First-principles data

According to HSE06, a substitutional Al impurity at the Ga site neighboring a substitutional Li impurity at the Ga site in α-gallium(III) nitride (charge 0, spin 1, about C1 symmetry, nucleus: Ga with 4 N at 1.92 to 1.96 Å, 1.96 Å from the atom with the most spin) (remark: the isotropic part lacks core polarization) has a ⁶⁹Ga A-tensor eigenvalue of least magnitude of -44.5 MHz, a ⁶⁹Ga principal hyperfine coupling constant (second largest in magnitude) of -47.5 MHz and a ⁶⁹Ga principal hyperfine coupling constant (largest in magnitude) of -48.5 MHz.